{"formula": "Ru (ruthenium)", "sg": "P63/mmc, #194", "case": "densely packed steps that alternate between A and B on the (0001) facet, unreconstructed, monatomic height", "xc": "r2SCAN+rVV10 on rescaled PBEsol geometries", "remark": "this method missed its lab check; not converged with the slab's thickness or the k-mesh", "isolated-step energy per unit length (extrapolated from terrace widths of 4.7 to 14.0 Å) [meV/Å]": 227.1}
{"formula": "α-cristobalite SiO2(101) with 4.9 single silanols per nm²", "case": "Si atom (in C8H11O2Si; bonded to 2 O and C, and to O of the surface) of the adsorbed product of the step O-H* + SiPh(OMe)3 → O-SiPh(OMe)2* + MeOH, coverage 0.61 per nm²", "xc": "r2SCAN on r2SCAN+rVV10 geometries", "remark": "the product may have lower forms", "Bader atomic charge q(Si) in the electronic ground state [e]": 3.10, "q_Bader(Si) with the core hole (hole charge included) [e]": 2.99, "core-hole-induced increase in the adsorbate's Bader electron count (overestimates CT)": 0.20}
{"formula": "monoclinic hafnium oxide", "sg": "P21/c, #14", "case": "B_Hf", "xc": "DD-RSH-CAM", "minimum B–O interatomic distance in charge state +3 [angstrom]": 1.37, "B dopant offset from the lattice site at q = +3 [angstrom]": 1.29, "minimum B–O interatomic distance in charge state 0 [angstrom]": 1.36, "B dopant offset from the lattice site at q = 0 [angstrom]": 1.30, "minimum B–O interatomic distance in charge state -1 [angstrom]": 1.36, "B dopant offset from the lattice site at q = -1 [angstrom]": 1.27}
{"formula": "amorphous In-Ga-Zn oxide (In:Ga:Zn = 2:2:1)", "case": "13 non-hydroxyl O atoms (those within 4 Å of the defect) at interstitial H (charge +1; as a hydroxyl; nearest metals Ga at 2.4 Å, Zn at 2.6 Å, In at 2.7 Å, Ga at 2.8 Å and In at 2.9 Å)", "xc": "DFT (r2SCAN)", "remark": "not checked against measurements; a learned potential made the glass; without the cell's charged background, about 0.2 eV higher per unit of positive charge", "mean O 1s binding energy shift in the initial-state approximation, relative to the same atoms without the defect [eV]": 0.06}
{"formula": "2H-WS2 (P63/mmc) substitutionally doped with arsenic to 5.7×10²⁰ cm⁻³ (1.56% of the sulfur sites)", "case": "layered crystal in bulk form, neutral dopant superlattice, r2SCAN+rVV10 cell parameters of the undoped host, SOC excluded", "xc": "TASK on r2SCAN+rVV10 geometries", "remark": "the same calculation in HSE06 missed its lab check", "Drude effective mass for an equal density of holes in the rigid bands of the undoped host [m0]": 0.740, "ħω_p (unscreened, undoped host in the RBA, equal hole density) [eV]": 1.04}
{"formula": "bare amorphous InGaZnO4", "case": "reaction HfCl3* → HfCl2* + Cl* (further dissociation; following HfCl4 → HfCl3* + Cl*; the grafted Hf is bonded to three O of the surface), 1.16 nm² cell", "xc": "HSE06-D3(BJ)//r2SCAN+rVV10", "remark": "not checked against measurements; one patch of a glass that a learned potential made", "reaction energy (to the product, at the best site found) [eV]": -0.28}
{"formula": "Cu (copper)", "sg": "Fm-3m, #225", "case": "O atoms randomly occupying interstitial sites, 12.0 defects per 100 lattice sites", "xc": "r2SCAN on PBEsol geometries", "density of states at the Fermi level [states/(eV atom)]": 0.27}
{"formula": "diamond cubic silicon", "case": "(Sn_Si–Pt_Si) defect complex, overall spin moment 0 μB when the defect charge is 0, 1 μB when it is -1", "xc": "hybrid DFT (HSE06)", "remark": "the spin is unsure; such values missed their lab check", "ΔE_rel at q = 0, initial geometry q = -1 [eV]": 0.12, "Huang–Rhys factor on the q = 0 potential energy surface, starting from the q = -1 structure": 6.7, "effective harmonic phonon energy of the q = 0 potential energy curve in the 0/-1 configuration coordinate diagram [meV]": 18, "ΔE_rel at q = -1, initial geometry q = 0 [eV]": 0.11, "Huang–Rhys factor on the q = -1 potential energy surface, starting from the q = 0 structure": 6.5, "effective harmonic phonon energy of the q = -1 potential energy curve in the 0/-1 configuration coordinate diagram [meV]": 17}
{"formula": "aqueous-phase reaction between H2O and Ge(OH)3(OGeH3) forming GeH3(OH) and Ge(OH)4", "case": "1 M in pure H2O, no dissociation, no explicit solvent waters", "xc": "ωB97M-V/C-PCM//B3LYP-D4", "remark": "checked against only a few measurements", "reaction free energy at 25 °C [kJ mol⁻¹]": 0.5}
{"formula": "fcc Rh(111) surface with one Ta adatom per surface cell", "case": "surface cell area 100 Å²", "xc": "r2SCAN + Boltzmann transport", "remark": "this method missed its lab check", "1 - p (0 for a specular surface)": 0.808, "excess resistivity × film thickness per surface, thick-film limit [μΩ cm nm]": 4.19, "diffuse scattering cross-section per defect, σ_diff [Å²]": 17.5, "surface-defect resistivity increase times thickness, referred to the clean surface, per 1 nm⁻² of defects [μΩ cm nm]": 0.91}
{"formula": "amorphous mixed oxide of indium, gallium and zinc in the atomic proportions 5:1:3", "case": "O atom (bonded to 2 In, 1 Ga and 1 Zn; to 2 In and 1 Ga without the defect; 2.87 Å from the defect) at an O vacancy holding two H (charge 0; as two H on metals; the missing O was bonded to 3 In and 1 Ga; nearest metals Ga at 1.9 Å, In at 2.3 Å, In at 2.3 Å, In at 2.4 Å and In at 3.5 Å)", "xc": "DFT (r2SCAN)", "remark": "not checked against measurements; a learned potential made the glass; with the core hole its sign may differ", "O 1s XPS binding energy shift (initial-state approximation) referenced to the mean of all O sites in the defect-free film [eV]": -0.48, "initial-state oxygen 1s core-electron binding energy minus that of the same atom without the defect [eV]": -0.18}
{"formula": "4H-SiC(0001), with one H on each top Si atom", "case": "surface Si atom (bonded to 3 C, and to C of the adsorbate; level with the adsorbate-free surface's top heavy atom) beside reacted CF2 (turned into CHF2 (with H from the slab, on Si)), coverage 1.02 per nm²", "xc": "r2SCAN on r2SCAN+rVV10 geometries", "remark": "other products may be lower", "Bader atomic charge q(Si) in the electronic ground state [e]": 2.74, "q_Bader(Si) with the core hole (hole charge included) [e]": 1.66}
{"formula": "Si DB (Si2O≡Si•) near the Si(001)/nitrided SiO2/HfO2 interface", "case": "0.4 Å into the Si from interface 1, the upper (001) face of Si against SiO2, total charge 0, reaction: Si• + H2 → Si-H + H", "xc": "RPBE", "remark": "one path at one site in one model; the released atom ends up bonded, not free; the same calculation in HSE06 missed its lab check", "activation barrier in the forward direction [eV]": 0.94}
{"formula": "elementary step *CoCl2 + *Si(CH3)3 → *CoCl + *SiCl(CH3)3 on the Co(0001) surface", "xc": "rev-vdW-DF2", "remark": "the saddle is only one stage's, and another may be higher; DFT didn't follow the whole path", "cobalt-chlorine distance in the activated complex (bond being broken) [angstrom]": 2.22, "Cl···Si distance in the TS geometry (bond making) [angstrom]": 2.67, "magnitude of the imaginary vibrational wavenumber at the saddle point, slab kept rigid [cm⁻¹]": 129, "net Bader charge on the adsorbate in the activated complex [e]": -0.29, "zero-point energy correction to the forward activation energy [eV]": 0.00}
{"formula": "the aqueous equilibrium [Ge(OH)5]⁻ + C2H5NO2 ⇌ [Ge(C2H4NO2)(OH)4]⁻ + H2O", "case": "ligand, in any protonation state: glycinate", "xc": "PBE0-D3(BJ)/SMD//B3LYP-D4 with no outer waters", "remark": "not checked against measurements, and ωB97M-V/SMD's mean absolute error on binding constants is 8.1 log units", "log K value for the reaction at 25 °C": 3.5}
{"formula": "bare Mo(110)", "case": "reaction Hf(NMe2)4 → Hf(NMe2)3* + NMe2* (Hf(NMe2)4 = tetrakis(dimethylamido)hafnium) at a full inhibitor layer of ethanol (bound by EtOH → C2H5O* + ½ H2; 5.9 per nm²), 1.54 nm² cell", "xc": "rev-vdW-DF2//r2SCAN+rVV10", "remark": "not checked against measurements; a product has no bond to the surface, and might desorb", "reaction energy to the adsorbed products, relative to the separated reactants [eV]": 1.85}